Computed values

| crystal | symmetry | system | functional | remark | result |
|---|---|---|---|---|---|
| cubic indium oxide | - | complex formed by a missing In atom and Mo incorporated on the In sublattice (VIn–MoIn), In sites with 6 O ligands, mean bond length 2.18 Å, and 6 O ligands, mean bond length 2.19 Å, net spin moment 1 μB when the charge is +1 and 0 μB when it is 0 | DD-r²SCAN + one-dimensional multiphonon theory with HSE06 coupling | one charge is never the lowest (negative U); other routes probably dominate; such values missed their lab check badly, and real capture can be far faster | σn(T = 300 K) for direct multiphonon capture of an electron at a defect of charge +1 3.3e-15 cm² |
| beta-silicon carbide | - | Pt incorporated on the Si sublattice (PtSi), overall spin moment 0 μB when the defect charge is +2, 1 μB when it is +1 | DD-r²SCAN + one-dimensional multiphonon theory with HSE06 coupling | the same atoms are lower as another defect; the carrier changes its orbital on the way; such values missed their lab check badly, and real capture can be far faster | σp(T = 300 K) for direct multiphonon capture of a hole at a defect of charge +1 1.5e-19 cm² |
| rutile titanium dioxide | - | vanadium incorporated on the Ti sublattice, overall spin moment 1 μB when the defect charge is 0, 2 μB when it is -1 | HISS + one-dimensional multiphonon theory with HSE06 coupling | depends on the cell's size; the host also self-traps holes; other routes probably dominate; depends on where the coupling is taken; such values missed their lab check badly, and real capture can be far faster | σp(T = 300 K) for direct multiphonon capture of a hole at a defect of charge -1 5.7e-20 cm² |
| tetragonal strontium titanate | - | Cr incorporated on the Ti sublattice (CrTi), overall spin moment 2 μB when the defect charge is 0, 3 μB when it is -1 | r²SCAN + one-dimensional multiphonon theory with HSE06 coupling | the carrier changes its orbital on the way; depends on the cell's size; may include a distortion of the host itself; such values missed their lab check badly, and real capture can be far faster | σn(T = 300 K) for direct multiphonon capture of an electron at a defect of charge 0 2.6e-16 cm² |
| cubic boron nitride | - | Ni incorporated on the B sublattice (NiB), overall spin moment 2 μB when the defect charge is +1, 3 μB when it is 0 | HISS + one-dimensional multiphonon theory with HSE06 coupling | such values missed their lab check badly, and real capture can be far faster | σp(T = 300 K) for direct multiphonon capture of a hole at a defect of charge 0 1.3e-14 cm² |
| 2H-WSe2 | P63/mmc | Cl on Se's site, net spin 0 μB at charge +1 and 1 μB at charge 0 | HSE06 + one-dimensional multiphonon theory | such values missed their lab check badly, and real capture can be far faster | σp(T = 300 K) for direct multiphonon capture of a hole at a defect of charge 0 1.8e-24 cm²; σp(T = 450 K) for direct multiphonon capture of a hole at a defect of charge 0 2.5e-22 cm²; hole capture coefficient Cp at 300 K by direct multiphonon capture, initial charge state 0 2.4e-17 cm³/s |
| rhombohedral lanthanum aluminate | - | Ni incorporated on the Al sublattice (NiAl), overall spin moment 0 μB when the defect charge is +1, 1 μB when it is 0 | HISS + one-dimensional multiphonon theory with HSE06 coupling | such values missed their lab check badly, and real capture can be far faster | σp(T = 300 K) for direct multiphonon capture of a hole at a defect of charge 0 3.1e-16 cm² |
| alpha-quartz germanium dioxide | - | missing Ge atom (VGe), spin magnetic moments of 0 and 1 μB in charge states 0 and -1, respectively, metastable in charge state -1 | DD-r²SCAN + one-dimensional multiphonon theory with HSE06 coupling | one charge is never the lowest (negative U); from an extrapolated curve; such values missed their lab check badly, and real capture can be far faster | σn(T = 300 K) for direct multiphonon capture of an electron at a defect of charge 0 3.8e-14 cm² |
| β-Ga2O3 | C2/m | Li on Ga's site next to a vacancy of O, on the Ga site with 6 O neighbours at a mean 2.00 Å and the O site with 3 Ga neighbours at a mean 1.87 Å, net spin 1 μB at charge -1 and 0 μB at charge -2, in a metastable form at charge -1 | DD-r²SCAN + one-dimensional multiphonon theory with HSE06 coupling | one charge is never the lowest (negative U); the host also self-traps holes; other routes probably dominate; such values missed their lab check badly, and real capture can be far faster | σp(T = 300 K) for direct multiphonon capture of a hole at a defect of charge -2 1.8e-22 cm² |
| sphalerite zinc telluride | - | Sb incorporated on the Zn sublattice (SbZn), overall spin moment 0 μB when the defect charge is +1, 1 μB when it is 0 | r²SCAN + one-dimensional multiphonon theory with HSE06 coupling | one vibration describes it poorly; such values missed their lab check badly, and real capture can be far faster | σn(T = 300 K) for direct multiphonon capture of an electron at a defect of charge +1 3.6e-13 cm² |
| alpha-alumina | R-3c, No. 167 | As incorporated on the Al sublattice (AsAl), overall spin moment 0 μB when the defect charge is +2, 1 μB when it is +1 | r²SCAN + one-dimensional multiphonon theory with HSE06 coupling | one charge is never the lowest (negative U); such values missed their lab check badly, and real capture can be far faster | σp(T = 300 K) for direct multiphonon capture of a hole at a defect of charge +1 6.6e-20 cm² |
| w-aluminum nitride | - | complex formed by a missing N atom and Ca incorporated on the Al sublattice (VN–CaAl), overall spin moment 0 μB when the defect charge is +2, 1 μB when it is +1 | r²SCAN + one-dimensional multiphonon theory with HSE06 coupling | such values missed their lab check badly, and real capture can be far faster | σp(T = 300 K) for direct multiphonon capture of a hole at a defect of charge +1 4e-19 cm² |
| zinc-blende gallium arsenide | F-43m, No. 216 | Ru in an interstitial position (Ru_{i}), overall spin moment 1 μB when the defect charge is +1, 2 μB when it is 0 | DD-r²SCAN + one-dimensional multiphonon theory with HSE06 coupling | the carrier changes its orbital on the way; from an extrapolated curve; other routes probably dominate; such values missed their lab check badly, and real capture can be far faster | σp(T = 300 K) for direct multiphonon capture of a hole at a defect of charge 0 1.1e-20 cm² |
| hexagonal gallium nitride | - | complex formed by interstitial N and Ge incorporated on the Ga sublattice (N_{i}–Ge_{Ga}), overall spin moment 2 μB when the defect charge is +2, 1 μB when it is +1 | DD-r²SCAN + one-dimensional multiphonon theory with HSE06 coupling | the pair isn't bound at some charges; from an extrapolated curve; other routes probably dominate; such values missed their lab check badly, and real capture can be far faster | σn(T = 300 K) for direct multiphonon capture of an electron at a defect of charge +2 5e-20 cm² |
| diamond cubic Si | Fd-3m | C on Si's site next to interstitial Fe, net spin 3 μB at charge +1 and 2 μB at charge 0, in a metastable form at charge +1 | DD-r²SCAN + one-dimensional multiphonon theory with HSE06 coupling | the pair isn't bound at some charges; from an extrapolated curve; other routes probably dominate; such values missed their lab check badly, and real capture can be far faster | σn(T = 300 K) for direct multiphonon capture of an electron at a defect of charge +1 4.6e-22 cm² |
| monoclinic hafnium oxide | P21/c, No. 14 | complex formed by Li in an interstitial position and Sn incorporated on the Hf sublattice (Li_{i}–Sn_{Hf}), overall spin moment 0 μB when the defect charge is +1, 1 μB when it is 0 | r²SCAN + one-dimensional multiphonon theory with HSE06 coupling | one charge is never the lowest (negative U); from an extrapolated curve; near or past the s-wave limit, so it only shows fast capture; such values missed their lab check badly, and real capture can be far faster | σn(T = 300 K) for direct multiphonon capture of an electron at a defect of charge +1 4.8e-13 cm² |
| hexagonal lanthanum oxide | - | Co incorporated on the La sublattice (CoLa), overall spin moment 6 μB when the defect charge is +2, 5 μB when it is +1 | r²SCAN + one-dimensional multiphonon theory with HSE06 coupling | the same atoms are lower as another defect; the spin is unsure; one charge would lose its carrier to a band; the host also self-traps holes; from an extrapolated curve; such values missed their lab check badly, and real capture can be far faster | σp(T = 300 K) for direct multiphonon capture of a hole at a defect of charge +1 2.3e-20 cm² |
| zinc-blende ZnS | F-43m | N on S's site, net spin 1 μB at charge 0 and 0 μB at charge -1 | HSE06 + one-dimensional multiphonon theory | one vibration describes it poorly; other routes probably dominate; such values missed their lab check badly, and real capture can be far faster | σn(T = 300 K) for direct multiphonon capture of an electron at a defect of charge 0 3e-24 cm²; σn(T = 450 K) for direct multiphonon capture of an electron at a defect of charge 0 2.3e-22 cm²; nonradiative electron capture coefficient at 300 K, direct multiphonon emission, for a center initially in charge state 0 7.8e-17 cm³/s |
| wurtzite ZnO | P63mc | Pt on Zn's site, net spin 0 μB at charge 0 and 1 μB at charge -1, in a metastable form at charge 0 | HISS + one-dimensional multiphonon theory with HSE06 coupling | such values missed their lab check badly, and real capture can be far faster | σn(T = 300 K) for direct multiphonon capture of an electron at a defect of charge 0 2.1e-14 cm² |
| zircon-type hafnium silicate | - | Ti incorporated on the Hf sublattice (TiHf), overall spin moment 1 μB when the defect charge is -1, 2 μB when it is -2 | HSE06 + one-dimensional multiphonon theory | the carrier changes its orbital on the way; from an extrapolated curve; the repulsion is overstated; such values missed their lab check badly, and real capture can be far faster | σn(T = 300 K) for direct multiphonon capture of an electron at a defect of charge -1 8.8e-20 cm²; σn(T = 150 K) for direct multiphonon capture of an electron at a defect of charge -1 5.1e-21 cm²; σn(T = 450 K) for direct multiphonon capture of an electron at a defect of charge -1 3.2e-19 cm²; nonradiative electron capture coefficient at 300 K, direct multiphonon emission, for a center initially in charge state -1 4.1e-13 cm³/s; activation energy of the electron capture cross-section near 300 K, charge state -1 0.09 eV |
| beta-Si3N4 | P63/m | vacancy of Si next to interstitial H, net spin 1 μB at charge -2 and 0 μB at charge -3 | HSE06 + one-dimensional multiphonon theory | one charge is never the lowest (negative U); from an extrapolated curve; other routes probably dominate; such values missed their lab check badly, and real capture can be far faster | σp(T = 300 K) for direct multiphonon capture of a hole at a defect of charge -3 1.3e-21 cm²; σp(T = 150 K) for direct multiphonon capture of a hole at a defect of charge -3 2e-21 cm²; σp(T = 450 K) for direct multiphonon capture of a hole at a defect of charge -3 1.5e-21 cm²; hole capture coefficient Cp at 300 K by direct multiphonon capture, initial charge state -3 1.5e-14 cm³/s; Ea(σp) near 300 K, q = -3 before capture 0.00 eV |
| cubic scandium oxide | - | H in an interstitial position (H_{i}), overall spin moment 1 μB when the defect charge is 0, 0 μB when it is -1 | HISS + one-dimensional multiphonon theory with HSE06 coupling | one charge is never the lowest (negative U); such values missed their lab check badly, and real capture can be far faster | σn(T = 300 K) for direct multiphonon capture of an electron at a defect of charge 0 1.9e-23 cm² |
| diamond-cubic germanium | Fd-3m, No. 227 | complex formed by substitutional C and substitutional As (CGe–AsGe), overall spin moment 1 μB when the defect charge is 0, 0 μB when it is -1 | r²SCAN + one-dimensional multiphonon theory with HSE06 coupling | the pair isn't bound at some charges; such values missed their lab check badly, and real capture can be far faster | σn(T = 300 K) for direct multiphonon capture of an electron at a defect of charge 0 7.4e-15 cm² |
| cassiterite (tin dioxide) | - | Pt incorporated on the Sn sublattice (PtSn), overall spin moment 1 μB when the defect charge is +1, 0 μB when it is 0 | r²SCAN + one-dimensional multiphonon theory with HSE06 coupling | such values missed their lab check badly, and real capture can be far faster | σp(T = 300 K) for direct multiphonon capture of a hole at a defect of charge 0 5.2e-15 cm² |